Formula, Symmetry, System, Functional, Remark, Result
wurtzite AlN, P63mc, "Ge on N's site, net spin 2 μB at charge +3 and 3 μB at charge +2", DFT-r2SCAN, one charge is never the lowest (negative U); this method missed its lab check, E(3+/2+) - E_VBM 0.28 eV; E_CBM - E(3+/2+) 4.62 eV
amorphous InGaZnO4 of low density (5.24 g/cm³), -, "In atom (bonded to 5 O at 2.01 to 2.30 Å), defect-free, quenched sample 6", DFT-r2SCAN, "such values missed their lab check, which had only other elements; a learned potential made the glass", ¹¹⁵In NQCC (C_Q) -323 MHz; quadrupole asymmetry parameter η 0.70
Pt occupying a single Si vacancy 0.6 Å below the δ-Ni2Si(100) surface with Ni termination, -, lattice constants ordered b < a < c, r²SCAN+rVV10 on rescaled rev-vdW-DF2 geometries, the same calculation in rev-vdW-DF2 missed its lab check on pure metals, segregation energy relative to the equivalent site 3.5 Å below the surface (negative if this site is favored) -0.19 eV
splitting of SiH3OC(CH3)(CHC(CH3)(O))* on Mo(110) into co-product adsorbates acetylacetonate (acac*) and SiH3*, -, acac: acetylacetonate, optB88-vdW//rev-vdW-DF2, "not checked against measurements; a lower, chelated state may have been missed", "reaction energy relative to isolated adsorbed species, without coadsorbate interactions -0.65 eV"
gaseous Ir(OAc)2⁻, -, anion of: bis(acetato)iridium, ωB97M-V//ωB97X-D3(BJ), -, ground-state multiplicity 1
OH-terminated α-Al2O3(0001) with 15.3 bridging OH nm⁻², -, "band of the rock of CH3 bonded to C (the lower in wavenumber of 2 such; 2 modes per cell) at the reacting site after the step O-H* + Hf(MeCp)2Me(OMe) → O-Hf(MeCp)2(OMe)* + CH4, 1.4 nm² supercell", DFT-PBEsol, such values missed their lab check in r2SCAN+rVV10; the product may have lower forms, intensity-weighted harmonic frequency ΣI_iω_i/ΣI_i 951 cm⁻¹
YAuSn, P63mc, r2SCAN structure, LAK + Boltzmann transport with a constant mean free path, not checked against measurements, "transverse orbital magnetoresistance Δρ/ρ at Bλ = 100 T nm (averaged over three axes) 1.8 %; transverse orbital magnetoresistance Δρ/ρ at Bλ = 1000 T nm (averaged over three axes) 110 %; orbital contribution to the longitudinal magnetoresistance at Bλ = 100 T nm, averaged over x, y and z 0.30 %; orbital contribution to the longitudinal magnetoresistance at Bλ = 1000 T nm, averaged over x, y and z 8.5 %"
B3 AlAs, -, Ni interstitial, DFT-HSE06, -, dNN(Ni–As) at q = +1 2.48 Å; dNN(Ni–As) at q = 0 2.39 Å
gas-phase reaction Hf(OH)2 → Hf(OH) + OH, -, -, a collision-limit estimate on CCSD(T)//PBE0-D3(BJ), not checked against measurements; spin-orbit coupling is treated only roughly, log10 of the upper limit to the high-pressure-limit rate constant (s⁻¹) at 200 °C -44.7; log10 of the upper limit to the high-pressure-limit rate constant (s⁻¹) at 300 °C -33.8; log10 of the upper limit to the high-pressure-limit rate constant (s⁻¹) at 400 °C -26.2
MgAl2O4 spinel, Fd-3m, "Na atom occupying an Al lattice site, at the chemical-potential limit giving the lowest formation energy, Δμ(Na) = -2.29 eV, Δμ(Al) = -6.77 eV (elemental references)", r²SCAN with HSE06 band edges, not converged with the cell's size; not checked against measurements, defect formation energy at the valence band maximum (q = -2) 8.43 eV; ΔHf (EF = E_VBM + Eg/2) 1.25 eV
"Li and P co-doped wurtzite AlN (8.33% and 8.33% of cation sites, respectively)", -, "relaxed lattice parameters and positions (zero stress), one Al40Li4P4N48 SQS, no configurational averaging", r²SCAN+rVV10, -, "mean basal-plane Born effective charge of Al (⊥ c) 2.57 e; Z*33(Al), mean, with axis 3 along c 2.74 e; mean basal-plane Born effective charge of Li (⊥ c) 0.90 e; Z*33(Li), mean, with axis 3 along c 1.00 e; mean basal-plane Born effective charge of P (⊥ c) 3.52 e; Z*33(P), mean, with axis 3 along c 3.44 e"
bare W(110), -, "HfCl4 adsorbed on a full inhibitor layer of 1-hexyne (bound by BuCCH → C6H9* + ½ H2; 5.4 per nm²), 1.48 nm² cell, gas at 10 Pa", transition-state theory on rev-vdW-DF2//r²SCAN+rVV10, not checked against measurements; with estimated vibrations, "base-10 logarithm of the equilibrium fractional coverage of the intact adsorbate at 250 °C, without reactions -9.9"